1. Nb<sub>2</sub>Se<sub>9</sub> (P-1, no. 2), V<sub>Se</sub> defect, 2i site at (0.23, 0.43, 0.09): r2SCAN+rVV10 with HSE06 band edges (remark: further charges may be stable; From another starting structure this defect rearranged the whole cell, so a lower form exists, its energies are upper limits, and its levels may be wrong) trap level E<sub>t</sub> − E<sub>v</sub> (2+/+) 0.02 eV, trap depth E<sub>c</sub> − E<sub>t</sub> (2+/+) 1.46 eV, trap level E<sub>t</sub> − E<sub>v</sub> (+/0) 0.44 eV, donor ionization energy (+/0) 1.04 eV, trap level E<sub>t</sub> − E<sub>v</sub> (0/2-) 0.98 eV, trap depth E<sub>c</sub> − E<sub>t</sub> (0/2-) 0.50 eV
2. NaBS2 (R-3c), Si on B's site: DD-RSH-CAM trap level E<sub>t</sub> − E<sub>v</sub> (+/0) 2.55 eV, donor ionization energy (+/0) 2.09 eV, acceptor ionization energy (0/-) 2.80 eV, trap depth E<sub>c</sub> − E<sub>t</sub> (0/-) 1.85 eV
3. La2S3 (Pnma), interstitial La: r2SCAN+rVV10 with HSE06 band edges (remark: further charges may be stable) trap level E<sub>t</sub> − E<sub>v</sub> (3+/2+) 1.56 eV, trap depth E<sub>c</sub> − E<sub>t</sub> (3+/2+) 0.17 eV, trap level E<sub>t</sub> − E<sub>v</sub> (2+/+) 1.65 eV, trap depth E<sub>c</sub> − E<sub>t</sub> (2+/+) 0.08 eV, trap level E<sub>t</sub> − E<sub>v</sub> (+/0) 1.71 eV, donor ionization energy (+/0) 0.02 eV
4. defect chalcopyrite CdAl<sub>2</sub>Te<sub>4</sub>, V<sub>Cd</sub> defect: HSE06 (remark: further charges may be stable) trap level E<sub>t</sub> − E<sub>v</sub> (2+/0) 0.16 eV, trap depth E<sub>c</sub> − E<sub>t</sub> (2+/0) 2.42 eV, acceptor ionization energy (0/-) 0.56 eV, trap depth E<sub>c</sub> − E<sub>t</sub> (0/-) 2.01 eV, trap level E<sub>t</sub> − E<sub>v</sub> (-/2-) 0.90 eV, trap depth E<sub>c</sub> − E<sub>t</sub> (-/2-) 1.67 eV